Computed values

## dehydrated a-SiO2 (1.4 free OH nm⁻², strained and exposed Si), reaction O-H* + Hf(NMe2)4 → O-Hf(NMe2)3* + HNMe2 (Hf(NMe2)4 = tetrakis(dimethylamido)hafnium) at a full inhibitor layer of butanethiol (bound by BuSH → C4H9S* + H*; 0.7 per nm²), 1.45 nm² cell
ωB97M-V//r2SCAN+rVV10 results
remark: not checked against measurements; one patch of a glass that a learned potential made; the slab has a lower form
reaction energy with the products still adsorbed, referenced to the separated reactants: -2.37 eV
overall energy change of reaction from isolated reactants to isolated products: -1.65 eV

## GaN(0001) with three OH and one H2O per four surface Ga atoms, reaction OH* + BuSH → SBu* + H2O (BuSH = butanethiol), 1.05 nm² cell, gas at 10 Pa
transition-state theory on rev-vdW-DF2//r2SCAN+rVV10 results
remark: this method missed its lab check on sticking probabilities; a lower path may exist; other bonds change too; the polar slab has an unscreened field; the slab has a lower form
common logarithm of the net per-site reaction rate in s⁻¹ at 150 °C, competition from other reactions ignored: -9.2
common logarithm of the net per-site reaction rate in s⁻¹ at 250 °C, competition from other reactions ignored: -8.0
common logarithm of the net per-site reaction rate in s⁻¹ at 350 °C, competition from other reactions ignored: -7.1
common logarithm of the net per-site reaction rate in s⁻¹ at 450 °C, competition from other reactions ignored: -6.5

## lone tin atom on a free-standing one-layer 1T-HfSe2 membrane with one missing Se atom in the top face, where it lands from below
r2SCAN+rVV10 results
remark: the spin state depends on the k-mesh
Hirshfeld spin moment of Sn: 0.00 Bohr magnetons
total spin moment M_tot: 2 Bohr magnetons

## initially clean amorphous InGaZnO4 after adsorption of 6.0 HF/nm², 1.16 nm² cell
r2SCAN+rVV10 results
remark: a rebuilt layer, which a real surface needn't reach; from a provisional projection; one patch of a glass that a learned potential made
mean ICOHP in the starting surface of the zinc–oxygen back bonds that remain intact, surface Zn subsequently bonded to 1 added F: -1.81 eV
mean ICOHP per intact Zn–O back bond in the modified surface, surface Zn carrying 1 added F: -1.59 eV